First-principles data

Compound, Theory, Shortest Al-Al distance [Å]
Σ29 (730)[001] symmetric tilt grain boundary in fcc Al, r²SCAN, 2.50